Crystal, Space group, System, Method, a_iso(¹⁷O) [MHz], ¹⁷O anisotropic HFCC A_aniso (A∥ = A_iso + 2A_aniso) [MHz], ¹⁷O quadrupole coupling constant [MHz], Spin-up minus spin-down electron count in the atom's Voronoi cell [electrons]
monoclinic hafnium oxide, "P21/c, #14", "(In_Hf–C_O) defect complex, charge 0, spin 1/2, on the O site with 3 Hf at a mean 2.08 Å, about C1 symmetry, nucleus: O with 2 Hf at 1.98 to 2.05 Å and 1 In at 2.16 Å, 2.78 Å from the atom with the most spin", PBEsol on HSE06 geometries, -11.4, -2.83, -1.03, 0.020
α-alumina, "R-3c, #167", "(V_O–Hf_Al) defect complex, charge 0, spin 1/2, about C1 symmetry, nucleus: O with 3 Al at 1.83 to 1.96 Å and 1 Hf at 2.14 Å, 2.14 Å from the atom with the most spin", DD-PBE0 on HSE06 geometries, -11.4, -6.37, 2.65, 0.051